{"compound": "normal-density amorphous SiO2 generated by bond switching", "system": "one CH4 molecule, saddle point at a single cell's diffusion bottleneck, in an Si7O7 ring, centered 2.23 Å from the closest atom of the guest-free glass, closest contact d(H–O) = 1.95 Å", "method": "r2SCAN+rVV10", "remark": "the glass is a bond-switching model", "net Bader charge on the molecule [e]": -0.01, "largest bond distance within the molecule [angstrom]": 1.086, "maximum displacement d_max of any glass atom [angstrom]": 0.39, "strain energy stored in the glass [eV]": 0.48}